Computed values

Formula & Symmetry & Case & Method & Remark & ¹¹B Fermi contact term A$_{iso}$ [MHz] & A$_{dip}$(¹¹B) (A∥ = A$_{iso}$ + 2A_dip) [MHz] \\
\hline
BN & F-43m, no. 216 & Si–vacancy defect pair ($\mathrm{Si_{B}}$–$\mathrm{V_{N}}$), charge -1, spin 1/2, about C1 symmetry, nucleus: B with 4 N at 1.55 to 1.57 Å, 2.48 Å from the atom with the most spin & r²SCAN on HSE06 geometries & in a test radical the isotropic part was over 25% off the all-electron value & 14.6 & 1.99 \\